Simulation summary

Task: estimate the GGA-PBEsol result for Pt substituting for Fe (site 2 of 2) in Mn3Fe4 in R3 (1 in 20) (remark: doubtful: two programs disagree under PBEsol).
Answer: ΔE_sub -0.13 eV

Task: estimate the HISS result for Au7 Cu1 In2 Sb2 in C2/m.
Answer: density of states N(E) averaged over approximately EF ± 0.4 eV 0.301 states/eV per atom

Task: estimate the HSE06 result for TlCO2H in Pnna.
Answer: calculated bandgap energy 4.66 eV

Task: estimate the r²SCAN result for Ni3 Pt1 Si3 Ti1 in Cmm2.
Answer: density of states N(E) averaged over approximately EF ± 0.4 eV 0.473 states/eV per atom